Calculated properties

We ran HSE06 hybrid DFT on Ti_Al in rhombohedral perovskite lanthanum aluminum oxide (global-minimum configuration found for each charge state) (remark: rough, as the host's stress is far from linear; not checked against measurements) and found that its pressure coefficient of the transition level's height above the valence band (+1/0) is 22 meV/GPa and its pressure coefficient of the transition level's depth below the conduction band (+1/0) is -31 meV/GPa.